Simulation summary

(benzene)(1,3-cyclohexadiene)ruthenium adsorbed on bare θ-TaN(0001), ending in Ta, non-dissociative adsorption, θ = 1.12 nm⁻² | r²SCAN+rVV10 (remark: the program warned about an electronic state; partly dissociated, with a bond stretched by over 18%; the surface is metastable, as it has a lower form) | largest change in Ru-C bond length on adsorption 1.522 Å | largest change in C-C bond length on adsorption 0.152 Å | largest change in C-H bond length on adsorption 0.061 Å